Calculated properties

Compound  Space group  Case  Theory  Remark  Result
gallium mononitride  P6₃mc  ordered alloy with In on 1 of 4 Ga sites, wurtzite phase, neutral P3m1 Ga₃InN₄ cell with complete (0001) layers of In, sheared on the (101̄0) plane in the [1̄21̄0] direction, remaining stresses relaxed to zero  RPBE  -  shear component of the Cauchy stress at an imposed shear strain of 21% 13.5 GPa; shear component of the Cauchy stress at an imposed shear strain of 24.5% 14.3 GPa; shear component of the Cauchy stress at an imposed shear strain of 28% 14.5 GPa; shear component of the Cauchy stress at an imposed shear strain of 31.5% 14.1 GPa
HfZrO4  Pc  Ta on Hf's site next to a vacancy of O, polar orthorhombic phase, Hf and Zr in alternate (001) planes, charge -2, spin 1/2, on the O site with 1 Hf and 2 Zr at a mean 2.11 Å, about C1 symmetry, nucleus: O with 1 Hf at 2.05 Å, 1 Ta at 2.12 Å and 1 Zr at 2.15 Å, 2.12 Å from the atom with the most spin  DFT-HSE06  -  ¹⁷O Fermi contact term -4.93 MHz; A_dip(¹⁷O) (A∥ = A_iso + 2A_dip) -4.60 MHz; site spin magnetisation (Voronoi-cell integration) 0.045 electrons; s-orbital spin population in the atom's PAW sphere 0.001 electrons; p contribution to the site's PAW-sphere spin magnetisation 0.013 electrons
α-cristobalite SiO₂(101) slab bearing 4.9 single silanols (≡Si-OH) per square nanometer of surface  -  band of the torsion of CH3 bonded to C (mixed with the skeletal bend at N bonded to two C and Hf; 2 modes per cell) at the reacting site after the step O-H* + Hf(NEt2)4 → O-Hf(NEt2)3* + HNEt2, computational cell 1.6 nm² in area  rev-vdW-DF2  not checked against measurements; the product may have lower forms; less sure, as it couples to atoms that were held  out-of-plane IR intensity per cell 0.1 km/mol
aqueous conversion of [Fe(C4H4O6)(OH)(H2O)4]⁻ (octahedral, quintet, ligand bound by 1 carboxyl O, protonated at alcohol O ×2) to [Fe(C4H4O6)(OH)(H2O)3]⁻ (trigonal bipyramidal, quintet, ligand bound by 1 carboxyl O, protonated at alcohol O ×2)  -  balanced by liquid water; ligand, in any protonation state: L-tartrate  ωB97M-V/SMD//B3LYP-D4 with 12 explicit outer waters and a learned potential's vibrations  not checked against measurements; unsure by about 10 kJ/mol  standard free energy change ΔG° at 25 °C 11.0 kJ mol⁻¹
PbZrO3  Pbam  interstitial Au  DD-RSH-CAM  this charge state isn't settled  shortest Au–O separation, defect charge -5 2.58 Å
(0001) face of beta-Si₃N₄ bearing 6.0 fluorine atoms and 6.0 NH per square nanometer  -  ligand transfer F* + SiCl(CH3)3 → Cl* + SiF(CH3)3, which hands Cl to a top Si atom (originally bonded to 3 N and 1 F), periodic surface cell, 1.50 nm² in area  transition-state theory on RPBE//r2SCAN+rVV10  r2SCAN+rVV10 missed its lab check on barriers  log10 of the pseudo-first-order rate constant in s⁻¹ per free site, from the gas at 1 Torr and 150 °C -40.0; log10 of the pseudo-first-order rate constant in s⁻¹ per free site, from the gas at 1 Torr and 250 °C -32.4; log10 of the pseudo-first-order rate constant in s⁻¹ per free site, from the gas at 1 Torr and 350 °C -27.2
H at an O vacancy site in amorphous In La oxide with In and La in the atomic ratio 5:1  -  site-averaged, Fermi level at the conduction band minimum (n-type limit), ½O₂ and ½H₂ references  DFT-r2SCAN  a learned potential made the glass; not checked against measurements; some of its traps are shallow in r2SCAN, and may ionise in a larger cell  formation energy of the defect in the -1 charge state 4.89 eV
zinc-blende SiGe  -  substitutional gold on the silicon site, an ordered alloy, charge 0, spin 1/2, about Cs symmetry, nucleus: Si with 4 Ge at 2.39 to 2.40 Å, 4.64 Å from the atom with the most spin, mean of 2 alike  DD-PBE0 on HSE06 geometries  not the lowest state that a search found; the ground state is unsure; sensitive to the k-mesh; rough, as it's sensitive to the k-mesh; the isotropic part lacks core polarization  ²⁹Si Fermi contact term -11.3 MHz; axial spin-dipolar term b of the ²⁹Si A-tensor (A∥ = a_iso + 2b) -2.61 MHz
CuAu-I ordered InGaAs₂  P4̄m2  zinc-hydrogen pair (Zn_{Ga}–Hᵢ), chemically ordered alloy, most stable configuration at every charge state  DFT-HSE06  not checked against measurements  defect relaxation volume for q = 0 11.8 Å^3; strain derivative of the formation energy in charge state 0 under tensile biaxial strain in the (001) plane -69 meV/%; min. dE_f/dε over orientations (uniaxial stress ∥ [100], tetragonal cell, tensile ε > 0, q = 0) -51 meV/%; formation energy change per unit tensile strain under uniaxial stress along [100] (tetragonal axes), highest value over orientations, q = 0 -17 meV/%
planar-constrained hexagonal h-AlN with 8.33% of the cations replaced by Be and 8.33% by Hf  -  zero external stress, random alloy modelled by one Al₄₀Be₄Hf₄N₄₈ SQS  r2SCAN+rVV10  -  average Bader charge per Al atom 2.52 e; average Bader charge per Be atom 1.75 e; average Bader charge per Hf atom 2.35 e; average Bader charge per N atom -2.44 e
the reaction Si3H8* → SiH3SiH2SiH2* + H* on Ni/Si-terminated NiSi(111) precovered with 6.9 Cl per nm²  -  1.16 nm² cell  harmonic transition-state theory on r2SCAN+rVV10//rev-vdW-DF2  the same calculation in rev-vdW-DF2 missed its lab check on clean surfaces' barriers; the layer rearranges into a higher form than its reference, and a lower one may exist  common logarithm of the rate constant of the back reaction in s⁻¹ per site, at 300 °C and unit coverages 9.0
lone boron adatom on a hexagonal BN monolayer  -  -  r2SCAN+rVV10  not checked against measurements  ΔE_ads from the free atom (negative = exothermic) -0.657 eV
clean m-ZrO₂(1̄11)  -  Cl atom (bonded to Ti) of intact adsorbed TiCl4, coverage = 0.75/nm2  r2SCAN+rVV10  -  d_Cl-Ti 2.19 Å; height along the surface normal, measured from the adsorbate-free slab's topmost heavy atom 3.3 Å
zinc-blende indium monophosphide  -  interstitial gold (Auᵢ) diffusion, path: the lowest for long-range travel, charge +1  DFT-PBEsol  a rival form or path lies close; the same calculation in r2SCAN missed its lab check  lowest principal value of the elastic dipole difference, saddle point minus orientation-averaged ground state (positive = expansive) -2.8 eV; middle principal value of the elastic dipole difference between the transition state and the orientational average of the ground state, positive for expansion -1.2 eV; highest principal value of the activation elastic dipole tensor (saddle point minus orientation-averaged ground state, positive for expansion) 0.8 eV
HfN  Fm-3m  Cl trapped at a vacancy of Hf, Cl next to 6 N and 4 Hf  DFT-r2SCAN  rough, from a coarse k-mesh  defect relaxation volume 8.5 Å^3
gas-phase reaction of RhCl₃ with CH₄ giving the oxidative-addition product RhH(CH₃)Cl₃  -  -  ωB97M-V//ωB97X-D3(BJ)  this method missed its lab check on activation energies; a ground state's spin is unsure; a lower saddle may exist  activation enthalpy ΔH‡ at 298 K for the triplet pathway from isolated reactants 125.7 kJ mol⁻¹
face-centered cubic metallic silver  -  vacancy-mediated aluminum diffusion on the silver sublattice, path: the lowest for long-range travel  RPBE  a rival form or path lies close; the same calculation in PBEsol missed its lab check  lowest principal value of the elastic dipole difference, saddle point minus orientation-averaged ground state (positive = expansive) -0.1 eV; middle principal value of the elastic dipole difference between the transition state and the orientational average of the ground state, positive for expansion 0.4 eV; highest principal value of the activation elastic dipole tensor (saddle point minus orientation-averaged ground state, positive for expansion) 4.0 eV
ruthenium monosilicide  Pm3̄m  uniaxial strain ε_zz, z ⊥ (100), ε_xx = ε_yy = ε_xy = 0  DFT-PBEsol  -  true stress in tension at 1.2% strain 6.07 GPa; true stress in tension at 3% strain 14.3 GPa; true stress in tension at 6% strain 25.7 GPa; true stress in tension at 9% strain 33.8 GPa
amorphous GaF₃  -  ligand transfer F* + Hacac → acac* + HF, which hands acac to a top Ga atom (originally bonded to 5 F), periodic surface cell, 1.39 nm² in area  ωB97M-V//r2SCAN+rVV10  not checked against measurements; one site of one small amorphous model; other bonds change too  energy change from the separated reactants to the products as adsorbed, desorption not included -1.10 eV
(111) face of bare iridium  -  ordered monolayer of the phosphonic acid C11H25O4P (R-PO(OH)2 → RPO3H* + ½ H2, R = 11-hydroxyundecyl), molecular coverage 3.93 nm⁻², 1 per periodic cell  rev-vdW-DF2  this kind of calculation missed its lab check; such changes were mostly too negative  work function shift ΔΦ on coating -1.92 eV
antipolar Pbca ZrO₂ co-doped with 3.12% Al on the cation sublattice and 1.56% H on the anion sublattice  -  zero external stress, random alloy modelled by one Zr₃₁AlO₆₃H SQS  DFT-r2SCAN  not checked against measurements  shortest edge length of the pseudo-cubic unit cell 5.035 Å; b_pc (a_pc ≤ b_pc ≤ c_pc) 5.080 Å; max(a_pc, b_pc, c_pc) 5.253 Å
K atom dissolved interstitially in amorphous Ta₅₀N₃₂O₁₈  -  seeded in the largest open-volume sites and relaxed, site-averaged  DFT-r2SCAN  a learned potential made the glass  q_Bader(K) at the lowest-barrier saddle point 0.74 e; volume of the Bader basin of K at the easiest hop's saddle 14.9 Å^3; m_K at the transition state (TS) of the lowest-barrier hop 0 μB; d_NN(K) at the saddle point of the lowest-barrier hop 2.31 Å
hydroxylated m-HfO₂(1̄11) with 2.3 terminal and 2.3 bridging OH groups per nm²  -  reaction O-H* + Ru(EtCp)2 → O-Ru(EtCp)* + EtCpH (first ligand exchange), slab model with a 1.31 nm² lateral cell  HSE06-D3(BJ)//r2SCAN+rVV10  r2SCAN+rVV10 missed its lab check on barriers; the path ends above the lowest product, and the step's own rise may be far lower; the reference surface relaxed to a lower form  overall energy barrier including desorption (largest rise from any state to a later one) 3.18 eV
the reaction NiCp(NO)* → Ni(Cp)* + NO* on Al/Ni-terminated NiAl(110) precovered with 12.8 Al per nm²  -  0.94 nm² cell  rev-vdW-DF2  this method missed its lab check on clean surfaces' barriers; the surface itself rearranges  barrier height from the adsorbed reactant to the transition state 0.75 eV; apparent activation energy relative to the gas-phase reactant -2.55 eV
gas-phase reaction AlCl2(OAc) → AlCl2 + OAc  -  -  CCSD(T)//PBE0-D3(BJ)  not checked against measurements; the program warned about an electronic state  bond dissociation enthalpy at 298 K 582.8 kJ mol⁻¹
c-diindium trioxide  -  substitutional cobalt on the indium site, charge -1, spin 3/2, on the In site with 6 O at a mean 2.19 Å, about C2 symmetry, nucleus: In with 6 O at 2.15 to 2.21 Å, 3.33 Å from the atom with the most spin, mean of 2 alike  DFT-HSE06  -  ¹¹⁵In nuclear quadrupole coupling constant 150 MHz; EFG asymmetry parameter η 0.12; site spin magnetisation (Voronoi-cell integration) 0.000 electrons; s-orbital spin population in the atom's PAW sphere -0.001 electrons
InAl₃P₄  P4̄3m  substitutional zirconium on the indium site, alloy with ordered site occupancies  DFT-r2SCAN  -  net atomic charge of Zr from Bader analysis, defect charge state +1 1.90 e
bare W(110)  -  C atom (bonded to 2 C and N, and to W of the surface; C-C 1.42 to 1.46 Å, C-N 1.44 Å, C-surface W 2.43 Å) of intact adsorbed benzotriazole, coverage 0.88 per nm²  PBEsol ΔSCF on r2SCAN+rVV10 geometries  not checked against measurements  core-level C 1s binding-energy shift (relative to C bonded to N and 2 C in gaseous benzotriazole, 1.36, 1.39 and 1.41 Å from its heavy neighbours, after adding the adsorbate-free surface's work function) -1.04 eV
N vacancy near the interface of pseudomorphic Al₀.₂₅Ga₀.₇₅N on GaN(0001)  -  0.9 Å into the GaN from interface 2, the N face, (000-1), of GaN against Al0.25Ga0.75N, total charge +1, reaction: the N vacancy + H2 → 2 H on its cations  DFT-r2SCAN  one path at one site in one model; the H2 is bound to the site; only H's modes are counted; not checked against measurements  zero-point energy of the transition state minus that of the reactant state, with hydrogen -0.120 eV; ZPE(TS) − ZPE(initial state), D isotope -0.085 eV; ΔZPE‡_rev (H) -0.053 eV; zero-point vibrational energy correction to the reverse activation barrier, deuterium isotope -0.038 eV; zero-point energy correction to the reaction energy, with hydrogen -0.067 eV; reaction ZPE change, products minus reactants, with D -0.047 eV
surface obtained by adding 13.5 F atoms per nm² to pristine Si(100) with tilted dimers in p(2×2) order  -  one impact of a neutral 25 eV H atom, θ = 0°, aim point 0.1 Å from the topmost Si atom, impact parameters 1.30 Å to F at 0.8 Å above the top and 1.50 Å to F at 0.6 Å above the top, T = 0 K, depth positive below the host's topmost atom and negative above  r2SCAN molecular dynamics  the pseudopotentials make the closest collision's repulsion too low; one trajectory, not a mean  depth coordinate of the projectile at time 5.7 fs -1.16 Å; depth coordinate of the projectile at time 6.7 fs -1.79 Å; depth coordinate of the projectile at time 7.7 fs -2.41 Å; depth coordinate of the projectile at time 8.6 fs -3.02 Å
amorphous In-Ga oxide (In:Ga = 2:1)  -  O atom (neighbours Ga at 1.86 Å (which has 4 O), In at 2.25 Å (5 O), In at 2.35 Å (6 O), In at 2.41 Å (6 O); 2.4 Å from the defect) at an O vacancy (charge 0; the missing O was bonded to 1 In and 2 Ga; nearest metals Ga at 1.7 Å, Ga at 2.0 Å, In at 2.4 Å, In at 2.9 Å and Ga at 3.7 Å)  DFT-r2SCAN  not checked against measurements; a learned potential made the glass; it may ionize in a larger cell; with the core hole its sign may differ  initial-state contribution to the O 1s binding energy shift from the average over O atoms in the defect-free film 0.43 eV; initial-state ΔBE(O 1s) vs. the same atom without the defect 0.49 eV
InN(0001) with co-adsorbed H on surrounding sites  -  reaction NH3(g) + C2H5* → NH2* + C2H6(g) (exchange with a surface group; the molecule's H atom bonds to the surface group's C atom, and the rest of the molecule stays on the surface) at a surface In atom, 3/4 ML H, with an H-terminated In neighbour, 1.30 nm² supercell  ωB97M-V//r2SCAN+rVV10  not checked against measurements  precursor-state adsorption energy before reaction (negative = bound) -1.65 eV; ΔE_rxn from the separated reactants to the separated products -0.70 eV; E_rxn with the gaseous product still adsorbed, relative to the separated reactants -0.63 eV